Computed values

Bi$_{2}$ZrSnS$_{6}$ (bismuth zirconium tin sulfide) [P2$_{1}$/m] was studied in r2SCAN+rVV10, where its mean atomic volume equals 23.4 Å^3/atom.
the Mn-Co-Ru-Sn compound MnCoRu$_{4}$Sn$_{2}$ [P4/mmm] was studied in r²SCAN, where its shear modulus μ equals 95 GPa and its Young's modulus equals 247 GPa.
Within r2SCAN+rVV10, Ba3Ti3O6(BO3)2 [P-62m] is found to have a formation energy from the elements of -3.27 eV/atom.
Within r²SCAN, InThMo$_{2}$N$_{5}$ (indium thorium molybdenum nitride) [P2] is found to have a calculated density of 8.72 g/cm^3, a decomposition energy (negative if stable) of 142 meV/atom, an E$_{coh}$ per atom of 5.56 eV/atom and an electronic density of states at the Fermi level N(E$_{F}$) of 0.13 per eV per atom.
Within r2SCAN+U, CoHf$_{2}$O$_{5}$ (cobalt hafnium oxide) [Cmcm] is found to have a calculated density of 7.71 g/cm^3 and a decomposition energy (negative if stable) of 50 meV/atom.
Within HSE, BaSc$_{2}$(SeO$_{3}$)$_{4}$ [P$\bar{1}$] is found to have a calculated bandgap energy of 5.61 eV.
CoPtGa$_{2}$O$_{6}$ (cobalt platinum gallium oxide) [Pnnm] was studied in HSE, where its calculated bandgap energy equals 2.76 eV.
MnCoAl2 [P4/mmm] was studied in r²SCAN, where its calculated density equals 5.62 g/cm^3, its decomposition energy (negative if stable) equals 20 meV/atom, its E$_{coh}$ per atom equals 4.20 eV/atom and its electronic density of states at the Fermi level N(E$_{F}$) equals 0.33 per eV per atom.